PBEsol gives ZnCdHgO3 (space group P1) a K0 of 111 GPa. HSE12 gives trigonal Ba1 In2 La1 Zn2 (space group P3̄m1) a K0 of 41 GPa. PBEsol predicts that tetragonal Al1 Cs2 H5 (space group P4/mmm) has a K0 of 20 GPa. PBEsol gives BaAuZn2 (space group R3m) a K0 of 49 GPa. SevenNet-0 (machine-learned potential) gives Sc5InN6 (space group Pmmm) a K0 of 187 GPa. PET-MAD-S 1.6+D3(BJ) (machine-learned potential) predicts that monoclinic As6 Si1 Sn5 (space group Cm) has a K0 of 31 GPa. PBEsol predicts that orthorhombic Al5 Ta3 (space group Fmm2) has a K0 of 137 GPa. PBEsol gives rhombohedral ordered InAs₀.₄P₀.₆ (space group R3m) a K0 of 62 GPa. rigid-ion Morse (force field) predicts that orthorhombic O3 Sr1 Zn2 (space group Immm) has a K0 of 125 GPa. PBEsol gives rhombohedral Ba1 Cu1 In1 Zn1 (space group R3m) a K0 of 45 GPa. PET-MAD-S 1.6 (machine-learned potential) predicts that Ba3Be2As4 (space group C2/m) has a K0 of 41 GPa. HSE06 gives trigonal Au1 Bi1 Pb1 (space group P3m1) (remark: doubtful: it relaxed to a cell whose proportions differ from the given one's by over 8%) a K0 of 30 GPa. PBEsol gives rhombohedral Ba1 Bi2 O6 Zr1 (space group R3̄) a K0 of 66 GPa. EAM (force field) predicts that trigonal Cu2 Mg1 Pd3 (space group P3̄m1) (remark: doubtful: it relaxed to a cell whose proportions differ from the given one's by over 8%) has a K0 of 126 GPa. HISS predicts that VRuCo2 (space group P4/mmm) has a K0 of 310 GPa. GAM predicts that cubic Ga1 Mg1 Zn1 (space group F4̄3m) has a K0 of 37 GPa. rigid-ion Morse (force field) gives monoclinic Mg2 O10 Ti1 Zr3 (space group Cm) a K0 of 161 GPa. MACE-MPA-0 (machine-learned potential) gives tetragonal Al2 F4 V1 (space group I4/mmm) a K0 of 54 GPa. rVV10 predicts that triclinic H4 Se3 Te1 Tl4 (space group P1) has a K0 of 11 GPa. r2SCAN predicts that orthorhombic Hf2 O8 Si1 Sn1 (space group Immm) has a K0 of 236 GPa. PBEsol predicts that monoclinic Cd4 O1 Se3 (space group Cm) has a K0 of 47 GPa. LDA gives Hf3TaN (space group Pm-3m) a K0 of 192 GPa. PBEsol predicts that tetragonal Cu1 Hf1 Mo1 Ti1 (space group P4mm) has a K0 of 152 GPa. MACE-MPA-0 (machine-learned potential) predicts that hexagonal Ge1 Pd1 Zr1 (space group P6̄2m) has a K0 of 141 GPa. HSE06 predicts that monoclinic Ag1 Rh1 Ti1 (space group C2/c) has a K0 of 172 GPa. PET-MAD-S 1.6 (machine-learned potential) predicts that hexagonal N6 Nb4 Ta1 Zr1 (space group P6̄m2) has a K0 of 243 GPa. PET-OMAD-S (machine-learned potential) gives chalcopyrite MgSnP₂ a K0 of 58 GPa. r2SCAN predicts that tetragonal Fe1 Mn4 Ru1 Ti6 (space group I4/mmm) (remark: doubtful) has a K0 of 92 GPa. PET-OMAD-S (machine-learned potential) predicts that MgScPtAg (space group F-43m) has a K0 of 107 GPa. PBEsol gives trigonal Al3 Cu4 Rh1 (space group P3m1) a K0 of 139 GPa. EAM (force field) gives hexagonal Ni1 Pd5 (space group P6̄2m) a K0 of 187 GPa. PBEsol predicts that cubic Mg1 Na1 Sb1 (space group F4̄3m) has a K0 of 34 GPa.